First-principles data

Q: What does r2SCAN+rVV10 shifted to the HSE06 gap give for C15H17Cl2NO (space group Cc, monoclinic)?
A: The refractive index at long wavelengths is 1.71, the electronic permittivity is 2.94, the refractive index at 589 nm is 1.74, the birefringence at long wavelengths is 0.080, the birefringence at 589 nm is 0.087 and the Abbe number is 36.